First-principles data

transition-state theory on r2SCAN+rVV10 gives the reaction Hf(NO3)4 → HfN4O12* (with its ring open) on bare Co(0001) (0.84 nm² cell, gas at 10 Pa) (remark: this method missed its lab check on sticking probabilities; a lower path may exist; a lower, reacted state exists) a k_B T² d ln k/dT for the reaction from the adsorbed state at 250 °C of 0.02 eV, a log10 of the frequency factor for reaction of the adsorbed molecule in s⁻¹ at 250 °C of 13.1, a base-10 logarithm of the unimolecular rate constant from the adsorbed state in s⁻¹ at 250 °C of 12.9, a base-10 logarithm of the reverse rate coefficient in s⁻¹ at 250 °C of -7.9 and a base-10 logarithm of the reactive sticking coefficient, 250 °C of 0.0. transition-state theory on optB88-vdW//r2SCAN+rVV10 gives the reaction HfCp(NMe2)3 → C11H22HfN3* + H* (by C-H scission; HfCp(NMe2)3 = (cyclopentadienyl)tris(dimethylamido)hafnium) at a full inhibitor layer of hexafluoroacetylacetone (enol) (bound by Hhfac → C5HO2F6* + ½ H2; 2.7 per nm²) on bare copper(111) (10 Pa gas pressure, 1.48 nm² cell) (remark: not checked against measurements; an unconfirmed saddle; the inhibitors move aside, over an unknown barrier; with estimated vibrations) a k_B T² d ln k/dT for the reaction from the adsorbed state at 250 °C of 1.19 eV, a base-10 logarithm of the unimolecular rate constant from the adsorbed state in s⁻¹ at 250 °C of 1.2 and a base-10 logarithm of the reactive sticking coefficient, 250 °C of -10.8. transition-state theory on HSE06-D3(BJ)//r2SCAN+rVV10 predicts that the reaction [C6H6N]* + HfCl4 → Cl* + [C6H6N]HfCl3 at a full inhibitor layer of aniline (bound by aniline + OH* → C6H6N* + H2O; 4.3 per nm²), less one molecule per cell, on amorphous InGaZnO₄ film surface with an areal OH density of 6.9/nm² (10 Pa gas pressure, 1.16 nm² cell) (remark: not checked against measurements; from a constrained structure, not a true saddle; one patch of a glass that a learned potential made; the slab has a lower form; with estimated vibrations) has a k_B T² d ln k/dT for the reaction from the adsorbed state at 250 °C of 0.93 eV, a base-10 logarithm of the unimolecular rate constant from the adsorbed state in s⁻¹ at 250 °C of 4.1, a base-10 logarithm of the reverse rate coefficient in s⁻¹ at 250 °C of 10.8 and a base-10 logarithm of the reactive sticking coefficient, 250 °C of -3.3. transition-state theory on rev-vdW-DF2//r2SCAN+rVV10 predicts that the reaction Ru(EtCp)2 → C14H17Ru* + H* (by C-H scission; Ru(EtCp)2 = bis(ethylcyclopentadienyl)ruthenium) at a full inhibitor layer of trimethoxy(propyl)silane (bound by Si(nPr)(OMe)3 → SiC6H15O3* + ½ H2; 1.9 per nm²) on bare Ru(0001) (1.57 nm² cell, gas at 10 Pa) (remark: not checked against measurements; an unconfirmed saddle; with estimated vibrations) has a k_B T² d ln k/dT for the reaction from the adsorbed state at 250 °C of 1.75 eV, a base-10 logarithm of the unimolecular rate constant from the adsorbed state in s⁻¹ at 250 °C of -4.0, a base-10 logarithm of the reverse rate coefficient in s⁻¹ at 250 °C of 2.5 and a base-10 logarithm of the reactive sticking coefficient, 250 °C of -16.1. transition-state theory on r2SCAN+rVV10 predicts that the reaction O-H* + HfCl4 → O-HfCl3* + HCl at a full inhibitor layer of butylamine (bound by BuNH2 + OH* → C4H10N* + H2O; 4.2 per nm²), less one molecule per cell, on amorphous HfO₂ film surface with an areal OH density of 6.7/nm² (10 Pa gas pressure, 1.19 nm² cell) (remark: not checked against measurements; an unconfirmed saddle; one patch of a glass that a learned potential made; with estimated vibrations) has a k_B T² d ln k/dT for the reaction from the adsorbed state at 250 °C of 1.08 eV, a log10 of the frequency factor for reaction of the adsorbed molecule in s⁻¹ at 250 °C of 13.1, a base-10 logarithm of the unimolecular rate constant from the adsorbed state in s⁻¹ at 250 °C of 2.7, a base-10 logarithm of the reverse rate coefficient in s⁻¹ at 250 °C of 11.8 and a base-10 logarithm of the reactive sticking coefficient, 250 °C of 0.0. transition-state theory on HSE06-D3(BJ)//r2SCAN+rVV10 gives the reaction O-H* + MoOCl4 → O-MoOCl3* + HCl on hydroxylated monoclinic ZrO2(-111), with 4.5 bridging OH per nm² (1.33 nm² cell, gas at 10 Pa) (remark: r2SCAN+rVV10 missed its lab check on sticking probabilities; a lower path may exist; includes a rearrangement of the surface) a k_B T² d ln k/dT for the reaction from the adsorbed state at 250 °C of 0.39 eV and a base-10 logarithm of the unimolecular rate constant from the adsorbed state in s⁻¹ at 250 °C of 9.1. transition-state theory on ωB97M-V//r2SCAN+rVV10 predicts that the reaction C6H15Si* + H2 → C6H16Si + H* at a full inhibitor layer of butyl(dimethylamino)dimethylsilane (bound by SiMe2(nBu)(NMe2) + H* → SiC6H15* + C2H7N; 0.7 per nm²) on methylated amorphous SiO₂ with 2.8 Si-CH₃/nm² and 1.4 OH/nm² (model of SiOCH) (10 Pa gas pressure, 1.45 nm² cell) (remark: r2SCAN+rVV10 missed its lab check on layers' densities and losses; one patch of a glass that a learned potential made; the slab may have a lower form) has a k_B T² d ln k/dT for the reaction from the adsorbed state at 250 °C of 2.69 eV, a base-10 logarithm of the unimolecular rate constant from the adsorbed state in s⁻¹ at 250 °C of -17.7, a base-10 logarithm of the reverse rate coefficient in s⁻¹ at 250 °C of -2.8, a k_B T² d ln k_des/dT for the gaseous product at 250 °C of 0.54 eV, a log10 of the first-order rate constant for desorption of the gaseous product in s⁻¹ at 250 °C of 12.4 and a base-10 logarithm of the reactive sticking coefficient, 250 °C of -28.9. transition-state theory on optB88-vdW//r2SCAN+rVV10 predicts that the reaction [C5HF6O2]* + RuO4 → [C5HF6O2]O2RuO2* at a full inhibitor layer of hexafluoroacetylacetone (enol) (bound by Hhfac + NH2* → C5HO2F6* + NH3; 1.7 per nm²), less one molecule per cell, on amorphous Si₃N₄ with 4.3×10¹⁴ cm⁻² NH₂ and 4.3×10¹⁴ cm⁻² NH (10 Pa gas pressure, 1.16 nm² cell) (remark: not checked against measurements; its edge-sharing tetrahedra may be unusually reactive; one patch of a glass that a learned potential made; the slab has a lower form; with estimated vibrations) has a k_B T² d ln k/dT for the reaction from the adsorbed state at 250 °C of 0.75 eV, a base-10 logarithm of the unimolecular rate constant from the adsorbed state in s⁻¹ at 250 °C of 4.7, a base-10 logarithm of the reverse rate coefficient in s⁻¹ at 250 °C of 2.4 and a log10 of the forward turnover frequency in s⁻¹ at 250 °C, neglecting the reverse reaction of 0.7. transition-state theory on optB88-vdW//r2SCAN+rVV10 gives the reaction Hf(NEtMe)4 → C12H31HfN4* + H* (by C-H scission; Hf(NEtMe)4 = tetrakis(ethylmethylamido)hafnium) at a full inhibitor layer of acetic acid (bound by AcOH → C2H3O2* + ½ H2; 7.4 per nm²) on bare tungsten(110) (10 Pa gas pressure, 1.48 nm² cell) (remark: not checked against measurements; from a constrained structure, not a true saddle; the inhibitors move aside, over an unknown barrier; with estimated vibrations) a k_B T² d ln k/dT for the reaction from the adsorbed state at 250 °C of 3.80 eV, a base-10 logarithm of the unimolecular rate constant from the adsorbed state in s⁻¹ at 250 °C of -27.2 and a base-10 logarithm of the reactive sticking coefficient, 250 °C of -40.1. transition-state theory on optB88-vdW//r2SCAN+rVV10 gives the reaction [C4H9S]* + Ru(C6H6)(chd) → [C4H9S]Ru(C6H6)* + chd (Ru(C6H6)(chd) = (benzene)(1,3-cyclohexadiene)ruthenium) at a full inhibitor layer of butanethiol (bound by BuSH → C4H9S* + ½ H2; 5.6 per nm²) on bare TiN(100) (1.78 nm² cell, gas at 10 Pa) (remark: not checked against measurements; from a constrained structure, not a true saddle; its electronic state is in doubt; the reference layer relaxed to a lower form; with estimated vibrations) a k_B T² d ln k/dT for the reaction from the adsorbed state at 250 °C of 5.67 eV, a base-10 logarithm of the unimolecular rate constant from the adsorbed state in s⁻¹ at 250 °C of -41.6 and a base-10 logarithm of the reactive sticking coefficient, 250 °C of -54.7. transition-state theory on HSE06-D3(BJ)//r2SCAN+rVV10 gives the reaction O-H* + WCl5 → O-WCl4* + HCl at a full inhibitor layer of acetic acid (bound by AcOH + OH* → C2H3O2* + H2O; 5.4 per nm²) on amorphous Al2O3 with 7.2 OH per nm² (1.11 nm² cell, gas at 10 Pa) (remark: not checked against measurements; a surface atom is drawn up, over an unknown barrier; an unconfirmed saddle; one patch of a glass that a learned potential made; other bonds change too; the reference layer relaxed to a lower form; the slab has a lower form; with estimated vibrations) a k_B T² d ln k/dT for the reaction from the adsorbed state at 400 °C of 2.89 eV, a base-10 logarithm of the unimolecular rate constant from the adsorbed state in s⁻¹ at 400 °C of -7.8 and a base-10 logarithm of the reactive sticking coefficient, 400 °C of -16.5. transition-state theory on HSE06-D3(BJ)//r2SCAN+rVV10 gives the reaction [C6H6N]* + MoCl5 → Cl* + [C6H6N]MoCl4* at a full inhibitor layer of aniline (bound by aniline + OH* → C6H6N* + H2O; 3.9 per nm²) on amorphous Ta₂O₅ film surface with an areal OH density of 4.7/nm² (10 Pa gas pressure, 1.27 nm² cell) (remark: not checked against measurements; from a constrained structure, not a true saddle; its electronic state is in doubt; one patch of a glass that a learned potential made; the adsorbed precursor is ionized, so this holds only at about one per cell; the slab has a lower form; the top may be a constrained point on the way into the layer; with estimated vibrations) a k_B T² d ln k/dT for the reaction from the adsorbed state at 400 °C of 0.60 eV, a base-10 logarithm of the unimolecular rate constant from the adsorbed state in s⁻¹ at 400 °C of 8.1 and a log10 of the forward turnover frequency in s⁻¹ at 400 °C, neglecting the reverse reaction of 2.3. transition-state theory on optB88-vdW//r2SCAN+rVV10 gives the reaction N-H* + Ru(EtCp)(NC4H4) → N-Ru(EtCp)* + pyrrole (Ru(EtCp)(NC4H4) = (ethylcyclopentadienyl)(pyrrolyl)ruthenium) on AlN(0001) with every outermost Al atom capped, 75% by NH₂ and 25% by NH₃ (10 Pa gas pressure, 1.00 nm² cell) (remark: r2SCAN+rVV10 missed its lab check on sticking probabilities; a higher saddle may lie on the way; other bonds change too; the polar slab has an unscreened field) a k_B T² d ln k/dT for the reaction from the adsorbed state at 250 °C of 2.05 eV, a base-10 logarithm of the unimolecular rate constant from the adsorbed state in s⁻¹ at 250 °C of -6.1, a base-10 logarithm of the reverse rate coefficient in s⁻¹ at 250 °C of 5.6 and a base-10 logarithm of the reactive sticking coefficient, 250 °C of -15.7. transition-state theory on rev-vdW-DF2//r2SCAN+rVV10 predicts that the reaction MoCl5 → MoCl4* + Cl* at a full inhibitor layer of (dimethylamino)trimethylsilane (bound by SiMe3(NMe2) + H* → SiC3H9* + C2H7N; 2.7 per nm²), less one molecule per cell, on a-WO₃ surface (4.1 OH nm⁻²) representing the native oxide of tungsten (10 Pa gas pressure, 1.46 nm² cell) (remark: not checked against measurements; from a constrained structure, not a true saddle; one patch of a glass that a learned potential made; with estimated vibrations) has a k_B T² d ln k/dT for the reaction from the adsorbed state at 400 °C of 0.37 eV, a base-10 logarithm of the unimolecular rate constant from the adsorbed state in s⁻¹ at 400 °C of 10.5, a base-10 logarithm of the reverse rate coefficient in s⁻¹ at 400 °C of 10.2 and a log10 of the forward turnover frequency in s⁻¹ at 400 °C, neglecting the reverse reaction of 1.9. transition-state theory on ωB97M-V//r2SCAN+rVV10 predicts that the reaction [C4H9S]* + Ru(tmm)(CO)3 → [C4H9S]Ru(tmm)(CO)2* + CO (Ru(tmm)(CO)3 = tricarbonyl(trimethylenemethane)ruthenium) at a full inhibitor layer of butanethiol (bound by BuSH + OH* → C4H9S* + H2O; 2.7 per nm²), less one molecule per cell, on amorphous TiO₂ film surface with an areal OH density of 4.1/nm² (10 Pa gas pressure, 1.46 nm² cell) (remark: not checked against measurements; from a constrained structure, not a true saddle; one patch of a glass that a learned potential made; with estimated vibrations) has a k_B T² d ln k/dT for the reaction from the adsorbed state at 250 °C of 1.00 eV, a base-10 logarithm of the unimolecular rate constant from the adsorbed state in s⁻¹ at 250 °C of 3.5, a base-10 logarithm of the reverse rate coefficient in s⁻¹ at 250 °C of 7.0 and a base-10 logarithm of the reactive sticking coefficient, 250 °C of -8.6.